Simulation summary

SnSi<sub>7</sub>C<sub>2</sub>Ge<sub>6</sub> [Cm], point defect B<sub>C</sub> (4-fold site), site fraction 1/6 | GAM | substitution energy -0.61 eV